Computed values

| crystal | space group | theory | ΔE_f [eV per atom] |
|---|---|---|---|
| orthorhombic Be2S3Zn | Fdd2 | HSE06 | -1.10 |
| monoclinic CuZr | Cm | r²SCAN+rVV10 | -0.14 |
| rhombohedral NaSe2Y | R-3m | r2SCAN | -2.00 |
| Zr5S2 | C2/c | r²SCAN+rVV10 | -1.04 |
| tetragonal Cr3GaN | P-4m2 | r2SCAN | -0.35 |
| Y3C2 | P-3m1 | r²SCAN+rVV10 | -0.43 |
| tetragonal B2Fe5Si | I4/mcm | r2SCAN | -0.27 |
| hexagonal MgN3Ta2 | P6_3/mcm | r2SCAN | -1.41 |